Compound  Symmetry  Case  Method  Remark  Result
polar orthorhombic (Pca21) HfO2 with Nd on 6.25% of the cation sites and compensating vacancies on 1.56% of the O sites  -  (001) film at +2% biaxial strain, one quasi-random Hf30Nd2O63 cell  LDA  not checked against measurements  mean static permittivity (at fixed strain) 23.7; static permittivity normal to the film (at fixed strain) 23.8; mean optical permittivity 5.11; static permittivity along the long axis a (at fixed strain) 20.8; static permittivity along b (at fixed strain) 26.5; static permittivity along the polar axis c (at fixed strain) 23.8
dissociation of MoOBr4 into MoOBr3 and Br in the gas phase  -  -  r2SCAN-D4//ωB97X-D3(BJ)  not checked against measurements  bond dissociation energy at 0 K 1.65 eV
polar orthorhombic (Pca21) ZrO2 with Nb on 3.12% of the cation sites and N on 1.56% of the anion sites  -  stress-free, one quasi-random Zr31NbO63N cell  HSE06 on r2SCAN+rVV10 geometries  not checked against measurements  computed band gap (counting any defect levels) 4.59 eV
monoclinic HfO2  #14  Fe_Hf center, net spin 5 μB at charge +1 and 4 μB at charge 0  HISS + one-dimensional multiphonon theory with HSE06 coupling  the spin is unsure; a lower electronic state was found; the host also self-traps holes; near or past the s-wave limit, so it only shows fast capture; such values missed their lab check badly, and real capture can be far faster  direct multiphonon capture cross-section at 300 K (hole capture at charge 0) 3.9e-14 cm²
CuO adsorbed on Cu(111)  -  -  r2SCAN+rVV10//rev-vdW-DF2  the same calculation in rev-vdW-DF2 missed its lab check on binding energies  harmonic free energy of adsorption at 10 Pa (200 °C) -3.29 eV; harmonic free energy of adsorption at 10 Pa (300 °C) -3.04 eV; harmonic free energy of adsorption at 10 Pa (400 °C) -2.79 eV
gaseous Bi(OH)  -  name: hydroxobismuth  PBE0-D3(BJ)//ωB97X-D3(BJ)  not checked against measurements  vertical ionization energy 7.90 eV; adiabatic ionization energy 7.85 eV; vertical electron affinity 1.00 eV; adiabatic electron affinity 1.13 eV; anion vertical detachment energy 1.16 eV
gas-phase reaction MoOF4 + SiH3NHSiH3 → Mo(N(SiH3)2)(OH)F4  -  second reactant: a molecular model of an imide bridge; surface modeled: silicon nitride  PW6B95-D3(BJ)//ωB97X-D3(BJ)  not checked against measurements  activation enthalpy at 298 K (from separated reactants, singlet path) 142.3 kJ/mol
CH3C(C)NCHC + O → CH2C(C)NCHC + OH reaction with all species adsorbed on Ni(111)  -  -  rev-vdW-DF2  -  C-H distance in the transition state (breaking bond) 1.47 Å; H-O distance in the transition state (forming bond) 1.18 Å; magnitude of the transition state's imaginary frequency (rigid slab) 1350 cm-1; net Bader charge on the adsorbate in the transition state -1.44 e; zero-point correction to the forward barrier -0.14 eV
amorphous InGaZnO_x (In/Ga/Zn molar ratio 1/1/2)  -  O atom (bonded to 1 In, 1 Ga and 1 Zn; to 1 In, 1 Ga and 2 Zn without the defect; 2.88 Å from the defect) at an O vacancy holding one H (charge +1; as H on metal; the missing O was bonded to 1 In and 2 Zn; nearest metals Zn at 1.8 Å, In at 2.0 Å, Zn at 2.8 Å, Zn at 2.9 Å and Zn at 3.0 Å)  r2SCAN  not checked against measurements; a learned potential made the glass; without the cell's charged background, about 0.2 eV higher per unit of positive charge; with the core hole its sign may differ  initial-state O 1s binding-energy shift (relative to its element's mean in the defect-free film) -0.34 eV; initial-state O 1s binding-energy shift (relative to the same atom without the defect) -0.50 eV
alpha-Al2O3  R-3c  vacancy of Al, charge +2, spin 3/2, about C1 symmetry, nucleus: O with 1 O at 1.48 Å and 2 Al at 2.07 to 2.08 Å, 2.71 Å from the atom with the most spin  r2SCAN on HSE06 geometries  a lower, rearranged state exists; the state is in doubt  quadrupole coupling eQVzz/h of ¹⁷O -19.9 MHz; net spin on the atom (in its Voronoi cell) 0.099 electrons
amorphous In-Ga-Zn oxide (In:Ga:Zn = 1:2:1)  -  O atom (bonded to 2 Ga and 1 Zn; 3.15 Å from the defect) at interstitial H (charge +1; as a hydroxyl; nearest metals Ga at 2.4 Å, Ga at 2.4 Å, Ga at 2.7 Å, Ga at 2.8 Å and Ga at 3.2 Å)  LAK on r2SCAN geometries  such values missed their lab check; a learned potential made the glass; includes a lasting rearrangement of the glass  quadrupole coupling C_Q of ¹⁷O 2.72 MHz
Al-doped rutile TiO2 with 2 Al replacing Ti and 1 O vacancy per 16 formula units  -  lowest arrangement found, (101) film strained 50% of the way to the lattice of RuO2, space group P1, the ideal rutile cell's axes  PBEsol  the same calculation in r2SCAN+rVV10 missed its lab check; the rutile cell can't hold a distortion that may lower it; for one orientation of the dopants; the cell is polar, so this may be a frozen ferroelectric's response; r2SCAN+rVV10 missed a lab check of how strain shifts anatase's soft mode; undoped rutile TiO2 comes out much too soft  soft-mode frequency along a 75 cm-1; soft-mode frequency along b 75 cm-1; soft-mode frequency along c 53 cm-1; soft-mode share of the ionic permittivity along a 0.49; soft-mode share of the ionic permittivity along b 0.44; soft-mode share of the ionic permittivity along c 0.77
the reaction CH3OH* → CH3O* + H* on Ru(0001) precovered with 1.9 (EtCp) per nm²  -  1.59 nm² cell  optB88-vdW//rev-vdW-DF2  not checked against measurements  reaction energy (each species adsorbed separately) -0.66 eV
gas-phase electron-impact dissociative ionization GeH3(NCO) + e⁻ → NCO⁺ + GeH3 + 2e⁻  -  -  ωB97M-V//ωB97X-D3(BJ)  not checked against measurements  thermochemical threshold energy at 0 K 15.80 eV
cassiterite (SnO2)  -  Ti_Sn center  HSE06  -  distance from the Ti atom to its nearest neighbour, O (charge +2) 1.83 Å; displacement of the Ti atom from the lattice site (charge +2) 0.32 Å
loss of one H atom from adsorbed CH3CHCH to the Hf/N-terminated HfN(100) surface, leaving CH3CCH* and H*  -  -  rev-vdW-DF2  the program warned about an electronic state  C-H distance in the transition state (breaking bond) 1.61 Å; magnitude of the transition state's imaginary frequency (rigid slab) 754 cm-1; net Bader charge on the adsorbate in the transition state -1.37 e; zero-point correction to the forward barrier -0.16 eV
gas-phase reaction Hf(MeCp)2(CH3)2 + Si(NH2)4 → Hf(NHSi(NH2)3)(MeCp)(CH3)2 + MeCpH  -  second reactant: a molecular model of an amino group; surface modeled: silicon nitride; MeCpH: 1-methylcyclopentadiene  transition-state theory with Eckart tunneling on PBE0-D3(BJ)//ωB97X-D3(BJ)  not checked against measurements; another of the model's groups binds in the highest saddle, which may lie too low  log10 of the rate constant in cm³ molecule⁻¹ s⁻¹ (100 °C, high-pressure limit) -26.7; log10 of the rate constant in cm³ molecule⁻¹ s⁻¹ (200 °C, high-pressure limit) -24.6; log10 of the rate constant in cm³ molecule⁻¹ s⁻¹ (300 °C, high-pressure limit) -23.2; log10 of the rate constant in cm³ molecule⁻¹ s⁻¹ (400 °C, high-pressure limit) -22.1
atomic Cl adsorbed on Al/Sc-terminated Al3Sc(111) precovered with 13.8 Al per nm²  -  1.16 nm² cell  rev-vdW-DF2  -  net Bader charge on the adsorbate -0.83 e; work function change on adsorption 0.33 eV; highest harmonic wavenumber of the adsorbate 266 cm-1
gas-phase dissociation V(O)Me3⁺ (rearranged) → V(O)Me2 + CH3⁺  -  -  ωB97M-V//ωB97X-D3(BJ)  not checked against measurements; unsure, as CCSD(T) disagrees  dissociation energy at 0 K 4.71 eV
dissociative electron attachment to gas-phase SnF2Cl yielding SnF2⁻ + Cl  -  -  CCSD(T)//ωB97X-D3(BJ)  not checked against measurements  thermochemical threshold energy at 0 K 0.44 eV
rutile GeO2  -  Ag_Ge center, in its lowest form at each charge  HSE06  not checked against measurements  relaxation volume (charge 0) 8.0 Å³
monoclinic (P21/c) ZrO2 with Ca on 3.12% of the cation sites and compensating vacancies on 1.56% of the O sites  -  clamped to the polar phase's (001) plane at +1% biaxial strain, in its own lowest orientation, one quasi-random Zr31CaO63 cell  r2SCAN+rVV10  -  mean Bader charge of Ca 1.57 e; mean Bader charge of Zr 2.68 e; mean Bader charge of O -1.34 e
otherwise H-covered Ge(001)-2×1, strained by −3.0% in its plane  -  reaction Cl* + H* → HCl(g) (recombinative desorption) with one atom from each of two neighbouring top atoms that aren't dimerised (GeH-Cl and GeH-H), 2.41 nm² cell  rev-vdW-DF2//r2SCAN+rVV10  not checked against measurements  reaction energy (to the separated products) 0.45 eV; reaction energy (to the adsorbed products, before desorption) 0.31 eV; desorption energy of the gaseous product 0.14 eV
gaseous Te(OH)⁺  -  triplet, cation of: hydroxotellurium  PBE0-D3(BJ)//ωB97X-D3(BJ)  the singlet is spin-contaminated, so the true gap is probably about twice this  electronic energy of the singlet relative to the triplet 0.30 eV
amorphous InGaZnO_x (In/Ga/Zn molar ratio 3/1/2)  -  In atom (bonded to 6 O; 3.72 Å from the defect) at an O vacancy holding one H (charge +1; as H on metal; the missing O was bonded to 3 In; nearest metals In at 2.0 Å, In at 2.3 Å, In at 2.5 Å, Zn at 3.6 Å and In at 3.7 Å)  r2SCAN  not checked against measurements; a learned potential made the glass; without the cell's charged background, about 0.2 eV higher per unit of positive charge; with the core hole its sign may differ  initial-state In 1s binding-energy shift (relative to its element's mean in the defect-free film) 0.12 eV; initial-state In 1s binding-energy shift (relative to the same atom without the defect) 0.15 eV
monoclinic Ga1 In1 O4 Zn1  #10  Re_Ga center, Ga and Zn ordered in rows, charge +3, spin 1/2, about Cs symmetry, nucleus: O with 1 Re at 1.79 Å, 1 Ga at 2.07 Å and 1 Zn at 2.22 Å, 1.79 Å from the atom with the most spin, mean of 2 alike  DD-PBE0 on HSE06 geometries  -  isotropic ¹⁷O hyperfine coupling a -2.00 MHz; axial ¹⁷O hyperfine coupling b (A∥ = a + 2b) -6.19 MHz; quadrupole coupling eQVzz/h of ¹⁷O 3.34 MHz; net spin on the atom (in its Voronoi cell) 0.027 electrons
aqueous cleavage of the Si-N bond of SiH3-NHSiH3 (a cluster model of hydrogen-rich nitride or polysilazane) by F⁻  -  3 further explicit waters, etchant at 1 mol/L, associative path  ωB97M-V/SMD//B3LYP-D4  this method missed its lab check  electronic energy of the reactant complex relative to the separated reactants -27.6 kJ/mol; electronic energy of the first transition state relative to the separated reactants (Si-F forms) -29.8 kJ/mol; electronic energy of the first intermediate relative to the separated reactants (adduct) -33.4 kJ/mol; electronic energy of the second transition state relative to the separated reactants (H transfer) 4.3 kJ/mol; electronic energy of the second intermediate relative to the separated reactants (adduct) -6.1 kJ/mol; electronic energy of the product complex relative to the separated reactants -56.3 kJ/mol
bare Si(100), with buckled dimers (p(2×2))  -  C atom (bonded to 3 H and Pt; C-Pt 2.10 Å) of intact adsorbed Pt(MeCp)Me3, coverage 0.85 per nm²  PBEsol ΔSCF on r2SCAN+rVV10 geometries  not checked against measurements; partly dissociated, with a bond stretched by over 18%; at best metastable, as a reacted form is lower; a charge-transfer final state, so the main line may lie higher  core-level C 1s binding-energy shift (relative to C bonded to 3 H and Pt in gaseous Pt(MeCp)Me3) -1.10 eV
tetragonal (P42/nmc) Hf0.5Zr0.5O2 with S on 6.25% of the anion sites  -  stress-free, one quasi-random Hf16Zr16O60S4 cell  PBEsol  not checked against measurements; the tetragonal cell is distorted, and is tetragonal only on average  shortest edge of the pseudocubic cell 5.138 Å; middle edge of the pseudocubic cell 5.163 Å; longest edge of the pseudocubic cell 5.272 Å
tetragonal PbTiO3  -  Hf_Ti center  DD-RSH-CAM  -  only stable charge 0.00 e
tetragonal P42/nmc ZrO2 with N occupying 3.12% of anion sites and compensating V_O on 1.56% of O sites  -  stress-free, Zr32O61N2 cell  r2SCAN+rVV10  this method missed its lab check  mean static permittivity (at fixed strain) 44.2; lowest principal static permittivity (at fixed strain) 19.8; middle principal static permittivity (at fixed strain) 55.3; highest principal static permittivity (at fixed strain) 57.6
gas-phase reaction SbMe2(OSiMe3) → SbMe2 + OSiMe3  -  -  r2SCAN-D4//PBE0-D3(BJ)  not checked against measurements  bond dissociation enthalpy at 298 K 343.7 kJ/mol